Q: What does PBEsol on r2SCAN geometries give for a single Co interstitial in silicon-rich amorphous SiN:H with 13% H content (q = 0, ensemble mean over amorphous models, lowest-energy site in each) (remark: not checked against measurements; the glass is a bond-switching model; the glass settled further in some cells; this method may prefer other sites)?
A: The formation energy in the Co-rich limit (bulk Co reference) is 1.36 eV and the incorporation energy relative to an isolated Co atom is -4.46 eV.

Task: estimate the ωB97X-D3(BJ) result for the gas-phase TS for protolytic formation of InH2F from InHF2 and H2 with release of HF (singlet reaction channel).
Answer: absolute value of the imaginary frequency 1077 cm^-1, length of the additional In-H bond between the two reactants 2.02 angstrom, In-H MBO (additional reactant–reactant bond) 0.16 and Hirshfeld partial charge summed over the first reactant's atoms -0.01 e

Q: What does r²SCAN give for a S-on-O substitution in monoclinic Ga2O3 (O site in a shell of 3 Ga, mean radius 1.91 Å, charge states +1 and 0 with net moments of 1 μB and 0 μB respectively) (remark: one charge is never the lowest (negative U))?
A: The offset ΔQ of the potential energy curve minima for charge states +1 and 0 is 2.30 amu^½ Å and the maximum atomic displacement between charge states +1 and 0 is 0.17 angstrom.

Task: estimate the ωB97M-V/SMD//B3LYP-D4 result for the first intermediate in the aqueous cleavage of the Si-O bond of Si(OH)2F-OSiH3 (a cluster model of SiO2) by H3PO4 (6 further explicit waters, etchant at 1 mol/L, associative path; at this point: adduct).
Answer: Si-O Wiberg bond order (bond to the leaving group) 0.69, IAO partial charge of the central Si 1.91 e and IAO charge q(O) of the leaving atom -1.02 e

Task: estimate the r2SCAN+rVV10 result for a gain peak (mostly the antisymmetric deformation of CH3 bonded to C; the lower in wavenumber of 2 such) in the infrared difference spectrum (after less before, reacting groups only, field normal to the surface, 20 cm-1 line width) of the step O-H* + AlEt3 → O-AlEt2* + C2H6 on OH-covered monoclinic HfO2(-111) (2.3 terminal OH nm⁻², 2.3 bridging OH nm⁻²) (cell area 1.3 nm²) (remark: such values missed their lab check in r2SCAN+rVV10; the product may have lower forms).
Answer: harmonic wavenumber 1465 cm^-1

Task: estimate the r2SCAN on HSE06 geometries result for a Si-on-Zr substitution paired with an Y-on-Zr substitution in monoclinic ZrO2 (charge 0, spin 1/2, about C1 symmetry, nucleus: Zr with 7 O at 2.05 to 2.31 Å, 2.12 Å from the atom with the most spin) (remark: a lower, rearranged state exists; the isotropic part lacks core polarization; in a test radical the isotropic part was over 25% off the all-electron value).
Answer: axial hyperfine parameter b of ⁹¹Zr (defined by A∥ = a + 2b) -1.28 MHz

Q: What does rev-vdW-DF2 give for the reaction iPr-dad* → CH3CH(CH3)NCHCH* + CH3CH(CH3)N* on Al-terminated NiAl(100) (iPr-dad: 1,4-diisopropyl-1,4-diazabutadiene) (remark: this method missed its lab check)?
A: The E_TS − E_IS, with the adsorbed reactant as initial state is 0.64 eV and the apparent activation barrier, referenced to the gas-phase reactant is -3.52 eV.

Task: estimate the PW6B95-D3(BJ)//ωB97X-D3(BJ) result for the gas-phase IrH2F4 + AlH3 ligand-exchange product complex before dissociation into IrH3F3 and AlH2F (multiplicity: doublet) (remark: not checked against measurements; a species has a lower, rearranged form; strong spin-orbit coupling is left out).
Answer: enthalpy at 298 K with respect to the infinitely separated reactants -514.2 kJ mol⁻¹

Task: estimate the RPBE on rescaled r2SCAN geometries result for H trapped at a vacancy of Nb in NbSi2 in P6222 (H next to 2 Si and 1 Nb) (remark: not checked against measurements).
Answer: interstitial H–vacancy binding energy without zero-point correction (positive = attractive) 0.47 eV and zero-point-corrected vacancy binding energy E_bind of interstitial H (ZPE from r2SCAN, positive when binding is favorable) 0.49 eV

Task: estimate the ωB97M-V/SMD//B3LYP-D4 with no outer waters result for the C2O4²⁻ binding step [Ag(C2O4)(H2O)2]⁻ + C2O4²⁻ ⇌ [Ag(C2O4)2]³⁻ + 2 H2O in water (ligand, in any protonation state: oxalate) (remark: this method missed its lab check; the method's mean absolute error on like measurements is 9.3 log units).
Answer: binding constant expressed as log10 K at 25 °C 3.5 and Δ_rG° at 25 °C -19.8 kJ mol⁻¹

Task: estimate the ωB97M-V/SMD//B3LYP-D4 result for Si–Ge bond oxidation by aqueous H2O2/NH3 in the Si(GeH3)2(OH)-GeH3 cluster model of SiGe (stepwise oxidation mechanism, with 3 additional explicit waters, etchant as a preformed complex at 1 M) (remark: this method missed its lab check; ωB97M-V's barriers for Ge and SiGe are far above those from measured etch rates).
Answer: gas-phase electronic energy component of the Gibbs free energy of activation at 25 °C 42.7 kJ mol⁻¹, implicit solvation term in ΔG‡ (25 °C) -49.1 kJ mol⁻¹, zero-point correction to the Gibbs free energy barrier at 25 °C 13.1 kJ mol⁻¹, thermal enthalpy term ΔH‡_therm of the Gibbs energy of activation at 25 °C -3.2 kJ mol⁻¹ and entropy correction (-TΔS) to the Gibbs activation energy at 25 °C 65.2 kJ mol⁻¹

Task: estimate the r²SCAN result for Sc solute in cubic W in Pm-3n (remark: this method missed its lab check on differences between solutes).
Answer: activation energy for vacancy-mediated diffusion at equilibrium, referenced to the most stable site 6.67 eV

Q: What does r2SCAN ΔSCF on r2SCAN+rVV10 geometries give for a C atom (bonded to 3 H and Si; one of 3 alike) of intact adsorbed SiMe3(OH) on clean (111) surface of rhodium (areal coverage of 1.01 per square nanometer) (remark: not checked against measurements)?
A: The core-level C 1s binding-energy shift (relative to C bonded to 3 H and Si in gaseous SiMe3(OH), after adding the adsorbate-free surface's work function) is -0.80 eV, the initial-state part of the C 1s shift (relative to C bonded to 3 H and Si in gaseous SiMe3(OH), after adding the adsorbate-free surface's work function) is 1.22 eV and the final-state (screening) part of the C 1s shift (relative to C bonded to 3 H and Si in gaseous SiMe3(OH), after adding the adsorbate-free surface's work function) is -2.02 eV.

Task: estimate the LDA result for monoclinic (P21/c) HfO2 with Li on 6.25% of the cation sites and compensating vacancies on 4.69% of the O sites (stress-free, one quasi-random Hf30Li2O61 cell) (remark: not checked against measurements).
Answer: energy above the polar orthorhombic phase (Pca2_1) -43.3 meV per formula unit

Task: estimate the harmonic transition-state theory on RPBE//rev-vdW-DF2 result for the reaction Al(CH3CH(CH2)CH3)3* + CuI* → Al(CH3CH(CH2)CH3)3I* + Cu* on Al/Cu-terminated θ-CuAl2(101) (remark: only an estimate, as no saddle converged).
Answer: log10 of the site-normalized forward rate constant in s⁻¹ at unit coverages, 200 °C 8.9, log10 of the site-normalized forward rate constant in s⁻¹ at unit coverages, 300 °C 9.5, log10 of the site-normalized forward rate constant in s⁻¹ at unit coverages, 400 °C 9.9 and log10 of the reverse rate coefficient in s⁻¹ per surface site at 300 °C, for unit coverages of the reacting species 10.1

Task: estimate the LAK on r2SCAN geometries result for Si3Ge:Mn (P-4m2, [Mn] = 7.5×10²⁰ cm⁻³, 6.25% of Ge sites) (ordered alloy phase, periodic dopants in the neutral charge state, undoped r2SCAN lattice vectors, spin-orbit effects omitted) (remark: not checked against measurements).
Answer: CB velocity ratio (doped/undoped, corrected for zone folding, at the E_F expected for 1 e⁻ per dopant) 0.91, unfolded CB spectral weight at E_F assuming 1 e⁻ per dopant 81 %, contribution of manganese orbitals to the conduction band at the hypothetical Fermi surface for one electron per dopant 19 % and projected weight of the undoped conduction band on the atom to be replaced, at the level one electron per dopant would reach 1.6 %